crystal & space group & case & functional & remark & result \\
\hline
otherwise bare Si(001)-2×1 surface with a full top layer of Ge atoms & - & reaction Ge2H6(g) → GeH3* + GeH3* (dissociative adsorption; the two halves go to facing atoms of two dimer rows) at whichever two nearby dimer atoms give the lowest path (bare Ge and bare Ge), cell cross-section 2.36 nm² parallel to the surface & transition-state theory on r2SCAN+rVV10 & this method missed its lab check on barriers & log10 k (s⁻¹) for barrier crossing from the adsorbed state, 800 °C 9.3; log10 k (s⁻¹) for barrier crossing from the adsorbed state, 1000 °C 9.8 \\
a-Si:H with 10 at.% H (H$_{12}$Si$_{108}$ model) & - & one HCl molecule, at rest in the lowest-energy site of one cell, centered 2.52 Å from the nearest atom of the pristine glass, shortest contact H–Si 2.49 Å & r2SCAN+rVV10 & a learned potential made the glass; for the intact gas, which may also react with the glass & net AIM charge on the molecule -0.08 e; intramolecular bond length 1.317 Å; greatest distance moved by any atom of the glass 0.40 Å; glass strain energy 0.07 eV \\
ferroelectric o-phase (Pca21) Hf$_{0.5}$Zr$_{0.5}$O$_{2}$ (001) layer between two grounded W (110) contacts & - & 8 cation layers thick, ordered alloy under -2% biaxial strain, bcc W strained to match the film, abrupt interfaces, single domain, polarization relative to cubic fluorite & RPBE on r2SCAN+rVV10 geometries & the same calculation in HSE06 missed its lab check & E$_{C}$ − E$_{F}$ at the interface that the polarisation points away from 1.49 eV; electron barrier Φ$_{e}$ at the interface with positive bound polarization charge 1.71 eV; p-type SBH (polarization away from the interface) 2.66 eV; depth of the valence-band maximum below the electrode Fermi level (P toward the interface) 2.45 eV \\
one Pd atom on free-standing monolayer 1H-MoTe2 with one Mo vacancy & - & where it lands, in a periodic sheet of 62 atoms & r2SCAN+rVV10 & - & ε$_{HOMO}$ relative to E$_{vac}$ on the atom's side -4.71 eV; E$_{LUMO}$ vs. vacuum level on the side with the atom -4.35 eV \\
MoSi$_{2}$ (molybdenum silicide) & I4/mmm & vacancy-mediated migration of Ag, on the Si sublattice, in a pair with one Si vacancy & RPBE on r2SCAN geometries & the same calculation in r2SCAN missed its lab check; may not be converged with the cell's size & activation energy of diffusion at a fixed vacancy concentration 0.92 eV \\
free-standing (0001) film of 4 cation layers cut from hexagonal (P-3m1) La2O3 & - & indexed using lattice parameters 3.9, 3.9 and 6.1 Å, 2×2 simulation cell, 5 H$_{2}$O per 53 Å² added to each of the two surfaces & PBEsol on r2SCAN+rVV10 geometries & not checked against measurements; the film left that phase as it relaxed, and what it became depends on the search; the phase may yet survive in DFT; sensitive to the arrangement of H & magnitude of the vacuum-level step across the film 0.01 eV \\
adsorbed SiH$_{3}$Cl on a bare α-Al$_{2}$O$_{3}$ (0001) surface & - & molecular adsorption, coverage 0.73 nm⁻² & ωB97M-V//r2SCAN+rVV10 & not checked against measurements; partly dissociated, with a bond stretched by over 18%; at best metastable, as a reacted form is lower in r2SCAN+rVV10; a bond of the surface opens & E$_{ads}$ (negative for stable adsorption) -1.59 eV \\
Cu on Ta's site in amorphous Ta4N5 & - & mean over sites & RPBE on r2SCAN geometries & not checked against measurements; a learned potential made the glass; some hops differ from the host atom's; only 1 site gave a value; sites were chosen for an easy hop of the host's atom & ΔQ relative to Ta self-diffusion (ΔE$_{m}$ − E$_{b}$, vacancy mechanism, E$_{b}$ > 0 for attraction) -0.11 eV \\
Ta in place of Hf at the 180° domain wall on (010) in polar orthorhombic (Pca21) HfO2 & - & with the tetragonal pattern reversed and the polar layers in register, which is locally Pbca, charge +1, defect at (0, 0, 0) of the non-polar parent's cell, one defect per 53 Å² of wall & r2SCAN on r2SCAN+rVV10 geometries & not checked against measurements; uncorrected for its images' field, which can attract the wall & domain-wall binding energy of the defect (positive = bound) -0.006 eV; abs(E$_{domain}$ 1 − E$_{domain}$ 2) of the defect 0.000 eV \\
bare (111)-oriented copper surface & - & C atom (bonded to O and 2 C, and to Cu of the surface; C-O 1.31 Å, C-C 1.40 to 1.53 Å, C-surface Cu 2.36 Å) of intact adsorbed hexafluoroacetylacetone (enol), adsorbate coverage of 1.14 per nm² & RPBE ΔSCF on r2SCAN+rVV10 geometries & its lab check passed, but had no case like this & C 1s core-level binding energy (CLBE, Fermi-level reference, aligned to one measured peak) 285.62 eV \\
bixbyite Dy$_{2}$O$_{3}$ & - & substitutional As impurity at the O site & G0W0@r2SCAN + r2SCAN relaxation energies & an unsure finite-size correction; the host's gap may be too narrow; not converged with the cell's size; not checked against measurements; 4f levels left out & (5+/3+) charge transition level above the VBM 1.96 eV; (3+/+) charge transition level above the VBM 2.20 eV \\
LaI & P63/mmc & r2SCAN structure & LAK + Boltzmann transport with a constant mean free path & the same calculation in r2SCAN missed its lab check; the structure isn't fully relaxed; without dispersion, so weakly bound layers or chains may lie too far apart; so anisotropic that a polycrystal's value can lie far from the mean & low-field Hall coefficient R$_{0}$ for H ∥ a at T = 295 K -7.14 ×10⁻¹⁰ m³/C; low-field ordinary Hall coefficient R$_{H}$ at 295 K for B ∥ c -8.18 ×10⁻¹⁰ m³/C; directional mean of the ordinary Hall coefficient for ω$_{cτ}$ ≪ 1 at 295 K (R$_{H}$ < 0 for electrons) -7.49 ×10⁻¹⁰ m³/C \\